Simulation summary

Within DFT-LDA, the Si_Sn⁰ defect (site 1 of 2) in a sheet of Sn3SiS8 (24-atom supercell, referenced to the pure elements) (remark: doubtful: it includes the strain energy of another functional's geometry) is found to have a formation energy of -0.33 eV.
Within PET-OMat-S (machine-learned potential), a neutral Se-on-Hf antisite in HfSiSe [Pmmn] (under -1% of biaxial strain in the (100) plane, 24-atom cell, from the pure elements) is found to have a formation energy of 4.14 eV.
Within DFT (PBE), the Ti_Sc⁰ defect in ScTiN2 [R-3m, no. 166] (28-atom supercell, referenced to the pure elements) (remark: doubtful: it includes the strain energy of another functional's geometry) is found to have a formation energy of 0.33 eV.
Within PET-OMAD-S (machine-learned potential), the v_K⁰ defect in KSc3VP4 [P-43m, no. 215] (36-atom supercell, referenced to the pure elements) is found to have a formation energy of 1.98 eV.
Within DFT (PBE), the V_Hf⁰ defect in a sheet of Hf2TiS6 (36-atom supercell, referenced to the pure elements) (remark: doubtful: it includes the strain energy of another functional's geometry) is found to have a formation energy of 8.84 eV.
Within DFT (PBEsol), the V_Li⁰ defect in Li2PtH4 [I4/mmm, no. 139] (28-atom supercell, referenced to the pure elements) (remark: doubtful) is found to have a formation energy of 3.82 eV.
Within MACE-MPA-0 (machine-learned potential), the Hf_Zr⁰ defect (site 2 of 2) in HfZr3O8 [Amm2, no. 38] (24-atom supercell, referenced to the pure elements) is found to have a formation energy of -0.59 eV.
Within PET-OMat-S (machine-learned potential), the N_i⁰ defect in GaAl3N4 [Pm, no. 6] (32-atom supercell, referenced to the pure elements) is found to have a formation energy of 4.24 eV.
Within MACE-MPA-0 (machine-learned potential), the V_Au⁰ defect (4-fold site) in CsAuBr3 perovskite [I4/mmm, no. 139] (30-atom supercell, referenced to the pure elements) is found to have a formation energy of 0.93 eV.
The Ga_La⁰ defect in rhombohedral perovskite LaGaO3 (30-atom supercell, referenced to the pure elements) was studied in DFT (PBEsol), where its formation energy equals 6.03 eV.
Within SevenNet-0 (machine-learned potential), the V_S⁰ defect in RbLaS2 [R-3m, no. 166] (28-atom supercell, referenced to the pure elements) is found to have a formation energy of 3.38 eV.
Within LAK, a neutral Al-on-Cu antisite (site 2 of 3) in PtCu3Al6 [P3m1] (30-atom cell, from the pure elements) (remark: doubtful: it includes the strain energy of another functional's geometry) is found to have a formation energy of 1.46 eV.